Calculated properties

[r2SCAN+rVV10 with HSE06 band edges] film of Ba2ZnAs2 (010) (Ibam) on NaCl (110) (Fm-3m): ΔE_v (Ba2ZnAs2 relative to NaCl) = 4.32 eV, ΔE_c (Ba2ZnAs2 relative to NaCl) = -1.25 eV
[r2SCAN+rVV10 with HSE06 band edges] film of CaCN2 (01-12) (R-3m) on CuInSe2 (103) (I-42d): ΔE_v (CaCN2 relative to CuInSe2) = -1.72 eV, ΔE_c (CaCN2 relative to CuInSe2) = 2.39 eV
[r2SCAN+rVV10] P63/mmc Sr(10-11) on P42/mnm IrO2(101), fit 4: W_sep = 2.90 J/m2, smallest cross-interface atomic separation = 2.29 Å, interfacial contact potential = -2.77 eV
[r2SCAN+rVV10] Co (0001) in contact with SnO2-terminated BaSnO3 (001): interlayer distance at the interface = 1.87 Å
[DFT-r2SCAN] delta-TiN: ρ_calc = 5.42 g/cm³, energy relative to the most stable decomposition products = -67 meV atom⁻¹, cohesive energy = 6.68 eV per atom, electronic DOS g(E_F) = 0.41 per eV per atom [observed: density = 5.43 g/cm³ (theoretical density), cohesive energy = 305 kcal/mol]
[r2SCAN+rVV10] Ta (110) (Im-3m) with a Tl (10-10) (P63/mmc) overlayer, fit 4: W_sep = 2.22 J/m2, smallest cross-interface atomic separation = 3.00 Å, interfacial contact potential = -1.34 eV
[r2SCAN+rVV10] Pt (111) in contact with WO3 (−101) (remark: this method failed a lab check: a work of adhesion's change between two substrates): W_sep = 0.430 J/m2, min(W_sep, 2γ_metal) = 0.430 J/m2, contact angle (CA) = 143 deg
[r2SCAN+rVV10] Tl (0001) in contact with NaCl (110): interlayer distance at the interface = 3.15 Å